Computed values

Q: What does r²SCAN ΔSCF on r²SCAN+rVV10 geometries give for a C atom (bonded to 3 H and C) of intact adsorbed BuPO3H2 on a-Al₂O₃ with OH coverage of 7.2 nm⁻² (θ = 0.45 nm⁻²) (remark: not checked against measurements; one small patch, and a learned potential made the glass; the surface is metastable, as it has a lower form)?
A: The core-level C 1s binding-energy shift (relative to C bonded to 3 H and C in gaseous BuPO3H2) is -0.78 eV, the initial-state part of the C 1s shift (relative to C bonded to 3 H and C in gaseous BuPO3H2) is 0.15 eV and the final-state (screening) part of the C 1s shift (relative to C bonded to 3 H and C in gaseous BuPO3H2) is -0.93 eV.

Q: What does r²SCAN ΔSCF on r²SCAN+rVV10 geometries give for a C atom (bonded to H, 2 C and Mg; one of 10 alike) of intact adsorbed MgCp2 on β-Si₃N₄(0001) termination carrying 6.0 OH + 6.0 NH per nm² (θ = 0.67 nm⁻²) (remark: not checked against measurements; the surface is metastable, as it has a lower form)?
A: The C 1s CLS (zero at C attached to H, 2 C and Mg in gas-phase Mg(Cp)2) is -1.09 eV, the initial-state component of the C 1s core-level binding energy shift, referenced to C bonded to H, 2 C and Mg in isolated gas-phase MgCp2 is -0.16 eV and the screening contribution to the C 1s CLS with respect to C bonded to H, 2 C and Mg in MgCp2(g) is -0.93 eV.